{"compound": "M'-type lutetium tantalate", "system": "+1% uniaxial strain along [010]", "method": "r2SCAN", "hole effective mass mh* harmonically averaged over directions [m_e]": 1.799, "strain energy Es [meV per atom]": 0.359, "applied uniaxial stress (σ > 0 for tension) [GPa]": 0.865}
{"compound": "Ru3NiCuAl3 intermetallic", "space_group": "#38", "system": "+0.5% biaxial strain in the (001) plane", "method": "r2SCAN", "density of states N(E) averaged over approximately EF ± 0.2 eV [states/eV per atom]": 0.893}